Computed values

Calculations on SrCaBr4 in P2/m with r2SCAN+rVV10 yield an atomic volume of 34.2 Å^3/atom.